{"formula": "(101̄0) surface of fluorinated wurtzite-type ZnO, 11.9 F atoms/nm²", "case": "ligand transfer F* + SiH2Cl2 → Cl* + SiH2FCl, which hands Cl to a top Zn atom (originally bonded to 4 F and 1 O), in-plane supercell area: 1.34 nm2", "xc": "r²SCAN+rVV10", "remark": "the surface is metastable, as it has a lower form", "ZPVE correction to the activation barrier from the adsorbed state [eV]": 0.01, "ΔZPE‡ (separated reactants → TS) [eV]": 0.03, "zero-point vibrational energy correction to the adsorption energy before reaction [eV]": 0.02, "ΔZPE of reaction (separated reactants → separated products) [eV]": 0.01}
{"formula": "amorphous SiO₂ surface bearing 4.1 OH per square nanometer", "case": "etch step (*O)3SiF + CF4(g) → (*O)2SiF2 + *OCF3 (CF4 breaking the Si-O back bond), fourfold-coordinated Si, initially 1.58 Å from F and 1.60/1.61/1.63 Å from its O neighbors, 1.63 Å bond dissociates, 1.45 nm² simulation cell", "xc": "r²SCAN+rVV10", "remark": "one patch of a glass that a learned potential made; one site of one small amorphous model; the reference surface relaxed to a lower form; the surface is metastable, as it has a lower form", "change in zero-point energy from the adsorbed reactant to the transition state [eV]": -0.01, "zero-point correction to the barrier measured from the separated reactants [eV]": 0.00, "ΔZPE_ads (before reaction) [eV]": 0.01, "ΔZPE of reaction, from isolated reactants to product [eV]": 0.01}
{"formula": "clean bixbyite Y₂O₃(111) surface", "case": "etch step *Y + *OH + HBr(g) → *Y-Br + H2O(g) (HBr turning OH into H2O; once the site has reacted with 1 HBr), lateral cell size: 1.94 nm²", "xc": "r²SCAN+rVV10", "change in zero-point energy from the adsorbed reactant to the transition state [eV]": -0.02, "zero-point correction to the barrier measured from the separated reactants [eV]": 0.02, "ΔZPE_ads (before reaction) [eV]": 0.03, "ΔZPE of reaction (isolated reactants to isolated products) [eV]": 0.07}
{"formula": "hydroxylated rutile SnO₂(110) at terminal and bridging OH coverages of 4.7 and 4.7 per nm²", "case": "reaction O-Sn(NMe2)3* + O3 → O-Sn(NMe2)2(NMeCH2-OOOH)* (oxidant's insertion; following O-H* + Sn(NMe2)4 → O-Sn(NMe2)3* + HNMe2; the grafted Sn is bonded to one O and one OH of the surface), 1.29 nm² simulation cell", "xc": "r²SCAN+rVV10", "remark": "sensitive to the slab's thickness; the starting surface has a lower form", "ZPE correction to the forward barrier from an intermediate [eV]": 0.01, "difference in zero-point energy between the transition state and the separated reactants [eV]": -0.08, "ΔZPE of reaction (separated reactants → product) [eV]": 0.15}
{"formula": "β-Si₃N₄(0001) (NH₂: 6.0 nm⁻², NH: 6.0 nm⁻²)", "case": "etch step (*N)2(*NH)SiCl + HF(g) → (*N)(*NH)SiClF + *NH (HF breaking the Si-N back bond (to *N)), lateral cell size: 1.50 nm²", "xc": "r²SCAN+rVV10", "remark": "the saddle covers only a later part of the step", "change in zero-point energy from the adsorbed reactant to the transition state [eV]": 0.05, "zero-point correction to the barrier measured from the separated reactants [eV]": 0.10}
{"formula": "2×1-reconstructed Ge(001), otherwise H-terminated", "case": "reaction CH3* + H* → CH4(g) (recombinative desorption) at the two atoms of one dimer (Ge-CH3 and Sn-H), 2.56 nm² simulation cell", "xc": "r²SCAN+rVV10", "remark": "the surface rearranged as it relaxed", "zero-point correction to the activation barrier [eV]": -0.05, "ZPE contribution to the reaction energy, taken to the separated products [eV]": 0.04}
{"formula": "hydroxyl-covered (0001) face of hexagonal La₂O₃ with an areal density of 10.0 OH nm⁻²", "case": "reaction O-AlMeCl* + H2O → O-AlCl(OH)* + CH4 (co-reactant's ligand exchange; following O-H* + AlMe2Cl → O-AlMeCl* + CH4; the grafted Al is bonded to one O and one OH of the surface), 1.20 nm² simulation cell", "xc": "r²SCAN+rVV10", "remark": "the saddle covers only a later part of the step", "difference in zero-point energy between the transition state and the adsorbed state [eV]": -0.10, "difference in zero-point energy between the transition state and the separated reactants [eV]": -0.02}
{"formula": "Si₀.₅Ge₀.₅(100):OH,H with OH bonded to each dimer Si and H to each dimer Ge, on alternate sides of the row", "case": "reaction O-H* + InMe3 → O-InMe2* + CH4 (first ligand exchange), 1.22 nm² simulation cell", "xc": "r²SCAN+rVV10", "remark": "one random arrangement of the alloy", "difference in zero-point energy between the transition state and the adsorbed state [eV]": -0.11, "difference in zero-point energy between the transition state and the separated reactants [eV]": -0.03, "ΔE_ZPE of adsorption, prior to reaction [eV]": 0.08, "ΔZPE of reaction (separated reactants → separated products) [eV]": 0.05}
{"formula": "otherwise clean InAs(110)", "case": "reaction AsH2* → AsH* + H* (decomposition of an adsorbed fragment; the group's H moves to a surface As atom that is three or more bonds from its site) at two bonded surface atoms (In-AsH2 and As-H), 1.57 nm² cell", "xc": "r²SCAN+rVV10", "remark": "the surface rearranged as it relaxed", "zero-point correction to the activation barrier [eV]": -0.06}
{"formula": "a-Si₂N₂O slab carrying 1.7 NH₂, 3.4 OH and 3.4 NH per nm² of surface", "case": "etch step (*NH)(*O)Si(OH)2 + H2O(g) → (*O)Si(OH)3 + *NH2 (H2O breaking the Si-N back bond, with a neighbouring group of the surface as the proton's relay; once the site has reacted with 1 H2O), scission of the 1.71 Å bond at the Si with starting bonds Si-O 1.62, 1.63, 1.66 Å and Si-N 1.71 Å, in-plane cell area 1.18 nm²", "xc": "r²SCAN+rVV10", "remark": "one patch of a glass that a learned potential made; one site of one small amorphous model; the surface is metastable, as it has a lower form", "change in zero-point energy from the adsorbed reactant to the transition state [eV]": -0.04, "zero-point correction to the barrier measured from the separated reactants [eV]": 0.05, "ΔZPE_ads (before reaction) [eV]": 0.09}
{"formula": "otherwise H-covered Ge(001)-2×1", "case": "reaction Si2Cl6(g) → Si2Cl5* + Cl* (dissociative adsorption) at the two atoms of one dimer (bare Ge and bare Ge), 2.56 nm² cell", "xc": "r²SCAN+rVV10", "difference in zero-point energy between the transition state and the adsorbed state [eV]": -0.01, "difference in zero-point energy between the transition state and the separated reactants [eV]": 0.00, "ΔE_ZPE of adsorption, prior to reaction [eV]": 0.01, "ΔZPE of reaction (separated reactants → product) [eV]": 0.02}
{"formula": "hydroxylated α-Al₂O₃(0001), with 15.3 bridging OH per nm²", "case": "reaction O-SiH2(NHtBu)* + H2O → O-SiH2(OH)* + tBuNH2 (co-reactant's ligand exchange; following O-H* + SiH2(NHtBu)2 → O-SiH2(NHtBu)* + tBuNH2; the grafted Si is bonded to one O of the surface), computational cell spanning 1.37 nm^2", "xc": "r²SCAN+rVV10", "ZPE(TS) − ZPE(adsorbed reactants) [eV]": 0.02, "zero-point vibrational energy (ZPVE) correction to the transition state energy with respect to the isolated reactants [eV]": 0.10, "ΔE_ZPE for reactant adsorption before reaction [eV]": 0.09, "ΔZPE (separated reactants → separated products) [eV]": 0.12}
{"formula": "hydroxyl-covered β-Ga₂O₃(010) surface bearing 5.8 terminal and 5.8 bridging OH groups nm⁻²", "case": "reaction O-H* + AlMe3 → O-AlMe2* + CH4 (first ligand exchange), 1.37 nm² simulation cell", "xc": "r²SCAN+rVV10", "difference in zero-point energy between the transition state and the adsorbed state [eV]": -0.08, "difference in zero-point energy between the transition state and the separated reactants [eV]": -0.01, "ΔE_ZPE of adsorption, prior to reaction [eV]": 0.07, "ΔZPE of reaction (separated reactants → separated products) [eV]": 0.07}
{"formula": "clean monoclinic HfO₂(001) surface", "case": "etch step CH2F2(g) → CH2F (on 1 Hf and 1 O) + F (on 2 Hf), with the surface's Hf-O parted (CH2F2 breaking its C-F bond), in-plane supercell area: 1.06 nm2", "xc": "r²SCAN+rVV10", "remark": "the surface is metastable, as it has a lower form", "ZPVE correction to the activation barrier from the adsorbed state [eV]": -0.08, "ΔZPE‡ (separated reactants → TS) [eV]": -0.05, "zero-point vibrational energy correction to the adsorption energy before reaction [eV]": 0.04, "ΔZPE of reaction (separated reactants → product) [eV]": 0.04}
{"formula": "4H-SiC(0001̄):H (1 H per top C)", "case": "etch step (*Si)3CH + HF(g) → (*Si)3CF + H2(g) (HF replacing H), lateral cell size: 0.98 nm²", "xc": "r²SCAN+rVV10", "remark": "on the hexagonally stacked one of this polytype's two terraces", "change in zero-point energy from the adsorbed reactant to the transition state [eV]": -0.23, "zero-point correction to the barrier measured from the separated reactants [eV]": -0.19, "ΔZPE_ads (before reaction) [eV]": 0.04, "ΔZPE of reaction (isolated reactants to isolated products) [eV]": -0.20}
{"formula": "(100) facet of HfF₄", "case": "ligand transfer F* + Zn(CH3)2 → CH3* + ZnF(CH3), which hands CH3 to a top Hf atom (originally bonded to 6 F), in-plane supercell area: 1.52 nm2", "xc": "r²SCAN+rVV10", "remark": "the saddle covers only part of the step; the saddle may be that of another motion", "ZPVE correction to the activation barrier from the adsorbed state [eV]": -0.01, "ΔZPE‡ (separated reactants → TS) [eV]": 0.06}